Computed values

Within DFT (PBEsol), P on Si's site near Si on Rh's site in RhSi (Pnma, #62) (remark: not checked against measurements) is found to have a ΔE_f relative to substitutional P on the Rh sublattice of -0.32 eV.